Simulation summary

compound & case & functional & nearest surface Ir distance from adsorbate O [angstrom] & largest O-C bond length inside the adsorbate [angstrom] & intra-adsorbate C–H bond length [angstrom] & intra-adsorbate O–H bond length [angstrom] \\
\hline
HCOOH adsorbed on CO-precovered Ir(111) with 7.8 CO per nm² & 1.03 nm² cell & rev-vdW-DF2 & 2.21 & 1.30 & 1.10 & 1.02 \\